DFT results

Formula, Space group, Case, Method, Result
barium silver selenide BaAg2Se2, No. 139, "+2% biaxial strain in the (001) plane, other dimensions held", PBE, minimum optical phonon frequency ω_min at the Γ point (imaginary modes negative) 40.26 1/cm
Na2TaNbSe6, R3, -, r2SCAN, calculated smallest valence-to-conduction band gap at the same k-point 1.040 eV